r2SCAN gives Ta7P4 (C2/m) a calculated band-gap energy (incl. SOC) of 0.00 eV. r2SCAN shifted to the HSE06 gap gives AgCuZrSe3 (Cmcm) a long-wavelength limit of the optical refractive index n∞ of 3.50, an electronic part of the relative permittivity (εel) of 12.2, a refractive index at 589 nm of 4.40, a static electronic birefringence of 0.447, a birefringence (λ = 589 nm) of 1.251 and an energy at which direct absorption first reaches 1 per micrometre of 0.96 eV. r2SCAN gives K2HfTeO6 (Fm-3m) a highest O NQR frequency of 2.25 MHz. r2SCAN+rVV10 predicts that NbNi2Te3 (P21/m) has a lightness (L*) of 72, an a* (CIELAB colour) of -1, a b* value of -1 and a C*ab of 1. HSE06 predicts that IrPdSb (P21/m) has a calculated E_gap of 0.00 eV. r2SCAN+U predicts that CaV2O4 (P1) has a modulus of elasticity in shear of 39.3 GPa, a modulus of elasticity in tension of 109 GPa, a Poisson's ratio ν of 0.38, a mass per unit volume of 4.04 g cm⁻³, an incompressibility K of 148 GPa and a universal anisotropy factor AU of 2.6. r2SCAN gives Y6Ag2S (P21/c) a saturation magnetization of 0.078 T and a DOS spin polarization at EF of -1 %. r2SCAN gives Hf2TiNi4As4 (Pm) an orbital-resolved DOS at EF for Hf 5d (eV⁻¹ per Hf atom) of 0.25, an orbital-resolved DOS at EF for Ti 3d (eV⁻¹ per Ti atom) of 0.50, an orbital-resolved DOS at EF for Ni 3d (eV⁻¹ per Ni atom) of 0.17, an orbital-resolved DOS at EF for As 4s (eV⁻¹ per As atom) of 0.005 and an orbital-resolved DOS at EF for As 4p (eV⁻¹ per As atom) of 0.060. r2SCAN+rVV10 gives CsRbPdSe2 (Imm2) an atomic volume of 30.4 Å³/atom. r2SCAN gives KVSe2 (R-3m) a number of electrons in occupied 3p states per K atom of 6.0, an occupied K 3p band centre relative to the VBM of -14.30 eV, a number of electrons in occupied 3d states per V atom of 3.6, an occupied V 3d band centre relative to the VBM of -1.66 eV, a number of electrons in occupied 4p states per Se atom of 4.9 and an occupied Se 4p band centre relative to the VBM of -2.59 eV. r2SCAN gives Ba2Cu2ZrS5 (C2/m) a first-order pressure coefficient of the electronic gap of -36.5 meV/GPa, a calculated V(dE_g/dV) of 2.18 eV, a calculated dE_g^dir/d ln V of 1.70 eV and an incompressibility K of 59.6 GPa. r2SCAN gives Y3Cu2 (P4/mbm) a lightness (L*) of 77, an a* (CIELAB colour) of 7, a b* value of 10 and a C*ab of 13. r2SCAN+U gives NiAu2ScO6 (C2/c) a magnitude of CQ(Sc) of 35.6 MHz and a highest Sc NQR frequency of 7.33 MHz. r2SCAN+U predicts that Sr5Fe5O14 (Pmmm) has a C44 of 96.7 GPa, a C55 of 81.9 GPa and a C66 of 96.9 GPa. r2SCAN gives ErCoGe2 (Cmcm) an electric field gradient Vzz at Co of 0.36 ×10²¹ V/m², a Co quadrupolar asymmetry parameter ηQ of 0.68, a magnitude of CQ(Co) of 3.70 MHz and a highest Co NQR frequency of 0.753 MHz. r2SCAN gives CaLa2MgIr (P4/mmm) an atomic volume of 33.3 Å³/atom. r2SCAN shifted to the HSE06 gap predicts that Sr2SnO(PO4)2 (C2/c) has a refractive index n for 589 nm light polarised at 19° to the c axis of 1.72, a refractive index n at 50° from [100] (λ = 589 nm) of 1.73 and a b-axis refractive index at 589 nm of 1.74. r2SCAN predicts that Fe2Rh3Pt3 (Pmmm) (remark: metallic, and in good metals electrons carry most of the heat) has a B/G of 2.06, a vl of 5.26 km s⁻¹, a sound velocity vT (shear mode) of 2.86 km s⁻¹, an average sound velocity of 3.19 km s⁻¹, a θD of 393 K and a minimum phonon thermal conductivity of 1.0 W/mK. r2SCAN+U gives CaV(PO4)2 (C2/m) an effective mass of holes in the b direction of 3.1 m0 and a hole mass 30° off the c-axis of 24 m0. r2SCAN gives CaLa2Pd4As4 (Pmmm) an imaginary part of the interband dielectric function at 0.5 eV of 13, an imaginary part of the interband dielectric function at 0.75 eV of 29, an imaginary part of the interband dielectric function at 1 eV of 23, an imaginary part of the interband dielectric function at 1.25 eV of 20, an imaginary part of the interband dielectric function at 1.5 eV of 19 and an imaginary part of the interband dielectric function at 2 eV of 14. r2SCAN+rVV10 shifted to the HSE06 gap gives C13H22O (P-1) a long-wavelength limit of the optical refractive index n∞ of 1.60, an electronic part of the relative permittivity (εel) of 2.55, a refractive index at 589 nm of 1.61, a static electronic birefringence of 0.082, a birefringence (λ = 589 nm) of 0.090 and an Abbe number of 53. r2SCAN+rVV10 gives Ag4Sn2Se5 (R-3m) an intraband plasma frequency of 2.45 eV, an RMS Fermi velocity of 3.44 ×10⁵ m/s, a ρλ of 30.3 ×10⁻¹⁶ Ω m², a smallest principal plasma frequency of 1.21 eV, a maximum Drude plasma frequency of 2.87 eV and a product of bulk resistivity and mean free path (ρ0λ) along the optimal axis of 22.5 ×10⁻¹⁶ Ω m². r2SCAN+U predicts that K2VO(P2O7) (P4bm) has a me* of 29.00 m0. r2SCAN+rVV10 predicts that Sr4As3 (I-43d) has a ΔHf of -1.32 eV per atom.